ordered In0.8Al0.2N [Cm] | PET-MAD-S 1.6 (machine-learned potential) | bulk elastic modulus 149 GPa
hafnium(IV) nitride (Hf3N4) [R-3m], (11-20) face, 8.5 Å film | SevenNet-0 (machine-learned potential) | surface formation energy 1.87 J/m^2
(11-20) ordered AlAs0.6Sb0.4 surface [R3m], 4.1 Å film | GGA-PBEsol | E_vac − E_VBM 5.45 eV
In3Ga2P2As3 [Cm] | MACE-MPA-0 (machine-learned potential) | Debye temperature ΘD from the average sound velocity 266.7 K
ScAgCuIn [F-43m], (110) surface, 13.8 Å film | r²SCAN | workfunction 4.14 eV
(010) Ca2NiC2 surface [P-3m1], 6.6 Å film | r²SCAN | density of states within about 0.2 eV of the Fermi energy 0.404 states/eV per atom
MnRu5Al4 [P4/mmm], neutral missing Ru atom (site 2 of 3), 40-atom cell, from the pure elements | r²SCAN (remark: doubtful) | energy of formation 2.08 eV
(100) Co3Cu4 surface [I4mm], 5.0 Å film | GGA-PBEsol | largest local magnetic moment (spin contribution) 1.825 μB
Nb3TiC2Sn2 [P3m1], neutral antisite Ti on the Nb sublattice (site 3 of 3), 32-atom cell | MS1 | density of states within about 0.4 eV of the Fermi energy 0.507 states/eV per atom
(010) CuCdGaS3 surface [Cm], 7.7 Å film | WC (remark: doubtful: it includes the strain energy of another functional's geometry) | surface formation energy 0.43 J/m^2
SrGaSi [I41md], neutral C interstitial, 30-atom cell, from the pure elements | PET-OMat-S (machine-learned potential) | energy of formation 2.09 eV
ZrTiSnS6 [P3m1], neutral H interstitial, 36-atom cell | r2SCAN+rVV10 (remark: doubtful: the moment doesn't fit the electron count, so bands are partly filled on this k-mesh) | total spin moment per cell 0.571 μB | largest local magnetic moment (spin contribution) 0.099 μB
Cs3H2F [Immm] | r²SCAN | cell volume per atom 30.2 Å³/atom
ScPd9Ag2 [P4/mmm], neutral Ag-on-Pd antisite (site 1 of 4), 24-atom cell | HSE12s | density of states within about 0.4 eV of the Fermi energy 0.505 states/eV per atom
(110) ScCuSnS3 surface [Cmc21], 7.2 Å film | HSE12 | E_vac − E_VBM 5.72 eV
LiH2N, neutral H vacancy in a sheet, 48-atom cell | TM (remark: doubtful: the result may have an error that comes from the set-up or the analysis) | largest local magnetic moment (spin contribution) 0.584 μB